First-principles data

## (100) ordered Ga$_{0.2}$Al$_{0.8}$As$_{0.8}$Sb$_{0.2}$ surface (I$\bar{4}$m2), 4.1 Å film
DFT-HSE06 results
γ$_{surf}$: 0.6 J m⁻²

## Cr$_6$GaGe (Pm$\bar{3}$), Zn-on-Ga substitution (ZnGa), 1 in 4
r2SCAN+SOC results
DOS within ~0.4 eV of E$_F$: 0.689 states/eV per atom

## ordered Mg$_{1.5}$Zn$_{0.5}$SnO$_3$ (Pm), Se-on-O substitution (SeO) (next to 1 Mg and 3 Sn), 1 in 24
HSE06+D3(BJ) results
calculated largest spacing between adjacent energy levels near the Fermi level: 1.905 eV
calculated energy of the lowest unoccupied state relative to the highest occupied state: 1.905 eV

## CoCu3In6 (P3m1), neutral Cu interstitial, 30-atom cell
DFT-PBEsol results
DOS within ~0.4 eV of E$_F$: 0.329 states/eV per atom

## Y5Ru4Ni (P4/mmm), (101) surface, 6.6 Å film
MVS results
work function Φ: 3.3 eV

## (11$\bar{2}$0) BeZn$_2$Te$_3$ surface (P3m1), 6.3 Å film
DFT-r2SCAN results
EA: 3.7 eV

## ordered Mg$_{0.5}$Cd$_{0.5}$Te (Cm)
SOGGA results
V/N: 33 A^3/atom

## (100) Pb$_4$CdS$_3$Se$_2$ surface (I4mm), 8.4 Å film
PET-MAD-S 1.6 (machine-learned potential) results
γ$_{surf}$: 0.2 J m⁻²